First-principles data

| Crystal | Space group | Case | Theory | Remark | Result |
|---|---|---|---|---|---|
| rock-salt CsF | Fm-3m | -3% (001) biaxial strain, out-of-plane dimension fixed | r²SCAN | doubtful | strain energy 12.93 meV per atom |
| 2H-SnS2 | P-3m1 | -2.25% uniaxial strain along [1-100] | SevenNet-l3i5+D3(BJ) (machine-learned potential) | - | strain energy 3.625 meV per atom; uniaxial stress (tension positive) -2.295 GPa |